First-principles data

Formula  Symmetry  Functional  Theoretical band-gap energy [eV]
Tc2O7  Pbca  r²SCAN+rVV10  2.99